DFT results

pair of neutral Ca and Ru atoms in vacuum, most stable electronic state found, E = 0 for the dissociated atoms by scalar-relativistic CCSD(T) (remark: not checked against measurements) → pair interaction energy at an interatomic distance of 0.7 Å 525.8 eV, pair interaction energy at an interatomic distance of 0.8 Å 305.3 eV, pair interaction energy at an interatomic distance of 0.9 Å 180.2 eV, pair interaction energy at an interatomic distance of 1 Å 109.3 eV, pair interaction energy at an interatomic distance of 1.1 Å 67.46 eV, pair interaction energy at an interatomic distance of 1.2 Å 41.59 eV
pair of neutral Rb and Xe atoms in vacuum, most stable electronic state found, E = 0 for the dissociated atoms by scalar-relativistic r2SCAN (remark: not checked against measurements) → pair interaction energy at an interatomic distance of 1.3 Å 95.66 eV, pair interaction energy at an interatomic distance of 1.4 Å 70.19 eV, pair interaction energy at an interatomic distance of 1.5 Å 52.18 eV, pair interaction energy at an interatomic distance of 1.6 Å 38.90 eV, pair interaction energy at an interatomic distance of 1.8 Å 21.70 eV, pair interaction energy at an interatomic distance of 2 Å 12.13 eV
an isolated pair of neutral He and Cu atoms, lowest electronic state found, relative to the separate atoms by scalar-relativistic MP2 (remark: not checked against measurements) → pair interaction energy at an interatomic distance of 0.6 Å 71.15 eV, pair interaction energy at an interatomic distance of 0.7 Å 42.03 eV, pair interaction energy at an interatomic distance of 0.8 Å 24.77 eV, pair interaction energy at an interatomic distance of 0.9 Å 14.48 eV, pair interaction energy at an interatomic distance of 1 Å 8.445 eV, pair interaction energy at an interatomic distance of 1.1 Å 4.979 eV
an isolated pair of neutral Mg and Se atoms, lowest electronic state found, relative to the separate atoms by scalar-relativistic LDA (remark: not checked against measurements) → pair interaction energy at an interatomic distance of 1.1 Å 43.75 eV, pair interaction energy at an interatomic distance of 1.2 Å 29.42 eV, pair interaction energy at an interatomic distance of 1.3 Å 19.58 eV, pair interaction energy at an interatomic distance of 1.4 Å 12.56 eV, pair interaction energy at an interatomic distance of 1.5 Å 7.478 eV, pair interaction energy at an interatomic distance of 1.6 Å 3.845 eV
pair of neutral C and Pt atoms in vacuum, most stable electronic state found, E = 0 for the dissociated atoms by scalar-relativistic r2SCAN (remark: not checked against measurements) → pair interaction energy at an interatomic distance of 0.2 Å 7374.5 eV, pair interaction energy at an interatomic distance of 0.25 Å 4534.7 eV, pair interaction energy at an interatomic distance of 0.3 Å 2966.2 eV, pair interaction energy at an interatomic distance of 0.35 Å 1999.3 eV, pair interaction energy at an interatomic distance of 0.4 Å 1385.6 eV, pair interaction energy at an interatomic distance of 0.45 Å 988.6 eV
pair of neutral Zr and Re atoms in vacuum, most stable electronic state found, E = 0 for the dissociated atoms by scalar-relativistic PBE0 (remark: not checked against measurements; lacks spin-orbit coupling, which matters here) → pair interaction energy at an interatomic distance of 1.8 Å -1.300 eV, pair interaction energy at an interatomic distance of 2 Å -3.327 eV
pair of neutral Cd and Au atoms in vacuum, most stable electronic state found, E = 0 for the dissociated atoms by scalar-relativistic PBE0 (remark: not checked against measurements) → pair interaction energy at an interatomic distance of 1.5 Å 36.60 eV, pair interaction energy at an interatomic distance of 1.6 Å 23.33 eV, pair interaction energy at an interatomic distance of 1.8 Å 8.815 eV, pair interaction energy at an interatomic distance of 2 Å 2.625 eV, pair interaction energy at an interatomic distance of 2.2 Å 0.120 eV, pair interaction energy at an interatomic distance of 2.4 Å -0.765 eV
pair of neutral Al and Sr atoms in vacuum, most stable electronic state found, E = 0 for the dissociated atoms by scalar-relativistic r2SCAN (remark: not checked against measurements) → pair interaction energy at an interatomic distance of 0.2 Å 9324.9 eV, pair interaction energy at an interatomic distance of 0.25 Å 5790.5 eV, pair interaction energy at an interatomic distance of 0.3 Å 3771.2 eV, pair interaction energy at an interatomic distance of 0.35 Å 2580.2 eV, pair interaction energy at an interatomic distance of 0.4 Å 1846.4 eV, pair interaction energy at an interatomic distance of 0.45 Å 1368.3 eV
pair of neutral Cd and In atoms in vacuum, most stable electronic state found, E = 0 for the dissociated atoms by scalar-relativistic Hartree-Fock (remark: not checked against measurements) → pair interaction energy at an interatomic distance of 1.4 Å 51.06 eV, pair interaction energy at an interatomic distance of 1.5 Å 33.79 eV, pair interaction energy at an interatomic distance of 1.6 Å 22.65 eV, pair interaction energy at an interatomic distance of 1.8 Å 10.64 eV, pair interaction energy at an interatomic distance of 2 Å 5.265 eV, pair interaction energy at an interatomic distance of 2.2 Å 2.571 eV
pair of neutral Ni and Kr atoms in vacuum, most stable electronic state found, E = 0 for the dissociated atoms by scalar-relativistic PBE0 (remark: not checked against measurements) → pair interaction energy at an interatomic distance of 1.2 Å 40.87 eV, pair interaction energy at an interatomic distance of 1.3 Å 25.87 eV, pair interaction energy at an interatomic distance of 1.4 Å 16.31 eV, pair interaction energy at an interatomic distance of 1.5 Å 10.21 eV, pair interaction energy at an interatomic distance of 1.6 Å 6.376 eV, pair interaction energy at an interatomic distance of 1.8 Å 2.596 eV
pair of neutral Zr and Xe atoms in vacuum, most stable electronic state found, E = 0 for the dissociated atoms by scalar-relativistic r2SCAN (remark: not checked against measurements) → pair interaction energy at an interatomic distance of 0.35 Å 8383.2 eV, pair interaction energy at an interatomic distance of 0.4 Å 5752.9 eV, pair interaction energy at an interatomic distance of 0.45 Å 4129.8 eV, pair interaction energy at an interatomic distance of 0.5 Å 3075.1 eV, pair interaction energy at an interatomic distance of 0.6 Å 1780.5 eV, pair interaction energy at an interatomic distance of 0.7 Å 1044.4 eV
pair of neutral Co and Kr atoms in vacuum, most stable electronic state found, E = 0 for the dissociated atoms by scalar-relativistic r2SCAN (remark: not checked against measurements; r2SCAN's free Co atom has a configuration that isn't the lowest in CCSD(T)) → pair interaction energy at an interatomic distance of 0.9 Å 175.9 eV, pair interaction energy at an interatomic distance of 1 Å 108.0 eV, pair interaction energy at an interatomic distance of 1.1 Å 67.99 eV, pair interaction energy at an interatomic distance of 1.2 Å 43.61 eV, pair interaction energy at an interatomic distance of 1.3 Å 28.30 eV, pair interaction energy at an interatomic distance of 1.4 Å 18.18 eV
an isolated pair of neutral C and Se atoms, lowest electronic state found, relative to the separate atoms by scalar-relativistic PBE0 (remark: not checked against measurements) → pair interaction energy at an interatomic distance of 0.9 Å 56.46 eV, pair interaction energy at an interatomic distance of 1 Å 31.61 eV, pair interaction energy at an interatomic distance of 1.1 Å 15.69 eV, pair interaction energy at an interatomic distance of 1.2 Å 5.800 eV, pair interaction energy at an interatomic distance of 1.3 Å -0.123 eV, pair interaction energy at an interatomic distance of 1.4 Å -3.491 eV
pair of neutral Ba and Ta atoms in vacuum, most stable electronic state found, E = 0 for the dissociated atoms by scalar-relativistic ωB97M-V (remark: not checked against measurements; lacks spin-orbit coupling, which matters here) → pair interaction energy at an interatomic distance of 1.2 Å 135.2 eV, pair interaction energy at an interatomic distance of 1.3 Å 90.50 eV, pair interaction energy at an interatomic distance of 1.4 Å 60.15 eV, pair interaction energy at an interatomic distance of 1.5 Å 39.95 eV, pair interaction energy at an interatomic distance of 1.6 Å 26.32 eV, pair interaction energy at an interatomic distance of 1.8 Å 11.02 eV
pair of neutral Ne and Cl atoms in vacuum, most stable electronic state found, E = 0 for the dissociated atoms by scalar-relativistic PBE0 (remark: not checked against measurements) → pair interaction energy at an interatomic distance of 2.6 Å 0.063 eV, pair interaction energy at an interatomic distance of 2.8 Å 0.020 eV
an isolated pair of neutral Ar and Tc atoms, lowest electronic state found, relative to the separate atoms by scalar-relativistic LDA (remark: not checked against measurements) → pair interaction energy at an interatomic distance of 1.2 Å 48.47 eV, pair interaction energy at an interatomic distance of 1.3 Å 31.95 eV, pair interaction energy at an interatomic distance of 1.4 Å 20.98 eV, pair interaction energy at an interatomic distance of 1.5 Å 13.71 eV, pair interaction energy at an interatomic distance of 1.6 Å 8.900 eV, pair interaction energy at an interatomic distance of 1.8 Å 3.599 eV
pair of neutral Mg and Mo atoms in vacuum, most stable electronic state found, E = 0 for the dissociated atoms by scalar-relativistic CCSD(T) (remark: not checked against measurements) → pair interaction energy at an interatomic distance of 2.4 Å 0.208 eV, pair interaction energy at an interatomic distance of 2.6 Å -0.181 eV, pair interaction energy at an interatomic distance of 2.8 Å -0.328 eV
pair of neutral Ne and Sc atoms in vacuum, most stable electronic state found, E = 0 for the dissociated atoms by scalar-relativistic Hartree-Fock (remark: not checked against measurements) → pair interaction energy at an interatomic distance of 1.5 Å 6.533 eV, pair interaction energy at an interatomic distance of 1.6 Å 4.311 eV, pair interaction energy at an interatomic distance of 1.8 Å 2.009 eV, pair interaction energy at an interatomic distance of 2 Å 1.095 eV, pair interaction energy at an interatomic distance of 2.2 Å 0.713 eV, pair interaction energy at an interatomic distance of 2.4 Å 0.501 eV
an isolated pair of neutral S and Hg atoms, lowest electronic state found, relative to the separate atoms by scalar-relativistic LDA (remark: not checked against measurements) → pair interaction energy at an interatomic distance of 0.3 Å 7504.4 eV, pair interaction energy at an interatomic distance of 0.35 Å 5053.4 eV, pair interaction energy at an interatomic distance of 0.4 Å 3513.4 eV, pair interaction energy at an interatomic distance of 0.45 Å 2493.7 eV, pair interaction energy at an interatomic distance of 0.5 Å 1809.2 eV, pair interaction energy at an interatomic distance of 0.6 Å 1016.9 eV
pair of neutral Sb and Te atoms in vacuum, most stable electronic state found, E = 0 for the dissociated atoms by scalar-relativistic r2SCAN (remark: not checked against measurements) → pair interaction energy at an interatomic distance of 2.4 Å -2.540 eV
an isolated pair of neutral Be and Ne atoms, lowest electronic state found, relative to the separate atoms by scalar-relativistic MP2 (remark: not checked against measurements) → pair interaction energy at an interatomic distance of 2 Å 0.672 eV, pair interaction energy at an interatomic distance of 2.2 Å 0.434 eV, pair interaction energy at an interatomic distance of 2.4 Å 0.268 eV, pair interaction energy at an interatomic distance of 2.6 Å 0.158 eV, pair interaction energy at an interatomic distance of 2.8 Å 0.090 eV, pair interaction energy at an interatomic distance of 3 Å 0.048 eV
pair of neutral C and Cl atoms in vacuum, most stable electronic state found, E = 0 for the dissociated atoms by scalar-relativistic CCSD(T) (remark: not checked against measurements) → pair interaction energy at an interatomic distance of 1.4 Å -2.821 eV
pair of neutral As and Te atoms in vacuum, most stable electronic state found, E = 0 for the dissociated atoms by scalar-relativistic r2SCAN (remark: not checked against measurements; the basis may hold a barely bound electron too tightly) → pair interaction energy at an interatomic distance of 0.4 Å 4876.0 eV
pair of neutral Y and Pb atoms in vacuum, most stable electronic state found, E = 0 for the dissociated atoms by scalar-relativistic PBE0 (remark: not checked against measurements) → pair interaction energy at an interatomic distance of 0.35 Å 10776.9 eV, pair interaction energy at an interatomic distance of 0.4 Å 7431.4 eV, pair interaction energy at an interatomic distance of 0.45 Å 5208.8 eV, pair interaction energy at an interatomic distance of 0.5 Å 3725.4 eV, pair interaction energy at an interatomic distance of 0.6 Å 2050.8 eV, pair interaction energy at an interatomic distance of 0.7 Å 1208.9 eV
pair of neutral Be and Rb atoms in vacuum, most stable electronic state found, E = 0 for the dissociated atoms by scalar-relativistic r2SCAN (remark: not checked against measurements) → pair interaction energy at an interatomic distance of 2.4 Å 0.783 eV, pair interaction energy at an interatomic distance of 2.6 Å 0.394 eV, pair interaction energy at an interatomic distance of 2.8 Å 0.082 eV, pair interaction energy at an interatomic distance of 3 Å -0.159 eV
pair of neutral I and Re atoms in vacuum, most stable electronic state found, E = 0 for the dissociated atoms by scalar-relativistic r2SCAN (remark: not checked against measurements; lacks spin-orbit coupling, which matters here) → pair interaction energy at an interatomic distance of 1.2 Å 134.8 eV, pair interaction energy at an interatomic distance of 1.3 Å 89.69 eV, pair interaction energy at an interatomic distance of 1.4 Å 59.04 eV, pair interaction energy at an interatomic distance of 1.5 Å 38.61 eV, pair interaction energy at an interatomic distance of 1.6 Å 24.77 eV, pair interaction energy at an interatomic distance of 1.8 Å 8.790 eV
pair of neutral Sc and Hg atoms in vacuum, most stable electronic state found, E = 0 for the dissociated atoms by scalar-relativistic LDA (remark: not checked against measurements) → pair interaction energy at an interatomic distance of 0.7 Å 723.6 eV, pair interaction energy at an interatomic distance of 0.8 Å 428.6 eV, pair interaction energy at an interatomic distance of 0.9 Å 263.9 eV, pair interaction energy at an interatomic distance of 1 Å 167.6 eV, pair interaction energy at an interatomic distance of 1.1 Å 108.8 eV, pair interaction energy at an interatomic distance of 1.2 Å 71.63 eV
an isolated pair of neutral Mn and Zn atoms, lowest electronic state found, relative to the separate atoms by scalar-relativistic r2SCAN (remark: not checked against measurements) → pair interaction energy at an interatomic distance of 0.6 Å 634.7 eV, pair interaction energy at an interatomic distance of 0.7 Å 365.2 eV, pair interaction energy at an interatomic distance of 0.8 Å 223.0 eV, pair interaction energy at an interatomic distance of 0.9 Å 139.8 eV, pair interaction energy at an interatomic distance of 1 Å 88.47 eV, pair interaction energy at an interatomic distance of 1.1 Å 56.68 eV
an isolated pair of neutral Y and Tl atoms, lowest electronic state found, relative to the separate atoms by scalar-relativistic LDA (remark: not checked against measurements) → pair interaction energy at an interatomic distance of 0.35 Å 10636.7 eV, pair interaction energy at an interatomic distance of 0.4 Å 7330.7 eV, pair interaction energy at an interatomic distance of 0.45 Å 5136.7 eV, pair interaction energy at an interatomic distance of 0.5 Å 3662.4 eV, pair interaction energy at an interatomic distance of 0.6 Å 2003.2 eV, pair interaction energy at an interatomic distance of 0.7 Å 1175.8 eV
an isolated pair of neutral Si and In atoms, lowest electronic state found, relative to the separate atoms by scalar-relativistic Hartree-Fock (remark: not checked against measurements) → pair interaction energy at an interatomic distance of 2 Å 1.329 eV, pair interaction energy at an interatomic distance of 2.2 Å -0.396 eV
an isolated pair of neutral Ge and Nb atoms, lowest electronic state found, relative to the separate atoms by scalar-relativistic ωB97M-V (remark: not checked against measurements) → pair interaction energy at an interatomic distance of 1.3 Å 40.46 eV, pair interaction energy at an interatomic distance of 1.4 Å 25.65 eV, pair interaction energy at an interatomic distance of 1.5 Å 15.91 eV, pair interaction energy at an interatomic distance of 1.6 Å 9.478 eV, pair interaction energy at an interatomic distance of 1.8 Å 2.099 eV, pair interaction energy at an interatomic distance of 2 Å -0.904 eV
pair of neutral O and Hg atoms in vacuum, most stable electronic state found, E = 0 for the dissociated atoms by scalar-relativistic PBE0 (remark: not checked against measurements) → pair interaction energy at an interatomic distance of 0.5 Å 988.5 eV, pair interaction energy at an interatomic distance of 0.6 Å 543.8 eV, pair interaction energy at an interatomic distance of 0.7 Å 310.9 eV, pair interaction energy at an interatomic distance of 0.8 Å 184.3 eV, pair interaction energy at an interatomic distance of 0.9 Å 111.7 eV, pair interaction energy at an interatomic distance of 1 Å 67.92 eV